Calculated properties

Task: estimate the rev-vdW-DF2 result for NH3 on Rh(111) with 2.5 Me-amd nm⁻² preadsorbed (1.57 nm² cell, Me-amd: N,N'-dimethylacetamidinate).
Answer: net atoms-in-molecules (AIM) charge of the adsorbate 0.15 e, adsorption-induced work function change -0.16 eV and maximum harmonic vibrational wavenumber of the adsorbate 3439 cm^-1

Q: What does rev-vdW-DF2 give for Mo(N(CH3)2)4 adsorbed on Al-precovered Mo(110) (14.3 Al/nm²) (lateral cell area: 1.75 nm²)?
A: The net atoms-in-molecules (AIM) charge of the adsorbate is 0.32 e, the adsorption-induced work function change is -1.39 eV and the maximum harmonic vibrational wavenumber of the adsorbate is 3010 cm^-1.